Calculated properties

With PBEsol, we obtain for a 2D slab of AsIIr (-3% biaxial strain in its plane) (remark: doubtful) an electron work function of 4.42 eV.

With PBE, we obtain for Cl₂CuK (P4/mmm, No. 123) a formation energy from the elements of -0.90 eV/atom.

With optB88-vdW, we obtain for a 2D slab of CrSe₄Ta (-0.8% uniaxial strain along a shortest lattice vector) a computed VBM–CBM gap of 0.00 eV.

With r2SCAN+rVV10, we obtain for Ca₂GeO₆Zr (Amm2, No. 38) an atomic volume of 12.7 A^3/atom.